wurtzite AlN co-doped with In (16.7% of cation sites) and Y (16.7% of cation sites), stress-free, one quasi-random Al32In8Y8N48 cell / PBEsol (remark: the same calculation in r2SCAN+rVV10 missed its lab check) / electromechanical coupling coefficient k_t² 9.2 %
wurtzite AlN with Mg on 16.7% of the cation sites and Ti on 16.7% of the cation sites, (0001) film at +3% biaxial strain, one quasi-random Al32Mg8Ti8N48 cell / r2SCAN (remark: the same calculation in r2SCAN+rVV10 missed its lab check; functionals disagree widely) / electromechanical coupling coefficient k_t² 31.3 %